DFT results

compound & space group & theory & result \\
\hline
PtAg6Au5 & Immm & DFT (r2SCAN) & resistivity times mean free path along worst axis 13.2 ×10⁻¹⁶ Ω m² \\
Sc6ZnIn3 & P21/m & DFT (r2SCAN) & magnetic moment 0.25 μB per atom \\
V4NiGaC2 & P-6m2 & DFT (r2SCAN) & magnetic moment 0.03 μB per atom \\
TiPdZn6 & P4/mmm, No. 123 & DFT (r2SCAN) & formation energy -0.30 eV per atom \\